Simulation summary

Compound; Symmetry; Case; Functional; Remark; Result
Cd4HgSeTe4; P1; -; r2SCAN meta-GGA; -; "density 6.057 g/cm³; mean distance to the nearest neighbour 2.755 Å; lattice constant a 6.478 Å; lattice constant b 7.933 Å; lattice constant c 7.933 Å; mean distance from Cd to its 4 nearest neighbours 2.806 Å"
NaCaLuH6; P-6; neutral sodium on the calcium site (NaCa), 54-atom cell, chemical potentials of the pure elements; HSE06 hybrid DFT; doubtful: it includes the strain energy of another functional's geometry; formation energy 4.26 eV